Computed values

Within r²SCAN, an O atom (bonded to 3 In and 1 Ga; 2.87 Å from the defect) at interstitial H (charge +1; as a hydroxyl; nearest metals In at 2.6 Å, In at 2.6 Å, In at 2.9 Å, Ga at 3.1 Å and In at 3.1 Å) in reduced-density amorphous InGaZnO$_4$ (ρ = 5.24 g cm⁻³) (remark: not checked against measurements; a learned potential made the glass; without the cell's charged background, about 0.2 eV higher per unit of positive charge; with the core hole its sign may differ) is found to have an initial-state O 1s core-level shift (CLS) from the mean O binding energy in the defect-free film of 0.43 eV and an initial-state O 1s core-level binding energy shift relative to the same atom in the defect-free structure of 0.02 eV.